Simulation summary

- Al5As2N2P in R3m, at 2 GPa: r²SCAN unit-cell edge length a 3.589 Å, lattice parameter c 44.75 Å, density 3.429 g cm⁻³, nearest-neighbor distance averaged over all atoms 2.113 Å, minimum first-shell coordination distance d_min of Al 1.868 Å, maximum first-shell Al–neighbour separation r_max 2.402 Å
- AlAu3Pd4 in I4/mmm: r²SCAN calculated electronic band gap 0.00 eV